| Compound | Symmetry | Theory | Remark | Enthalpy of mixing ΔH_mix from the C2/m end members Mg2Ge3O8 and Mg2Sn3O8 [meV atom⁻¹] |
|---|---|---|---|---|
| Mg2Sn2GeO8 | C2 | DFT (r2SCAN) | - | 18.57 |
| Mg2SnGe2O8 | C2/m | DFT-PBEsol | doubtful: the cell and its end members may not have kept one structure | 18.95 |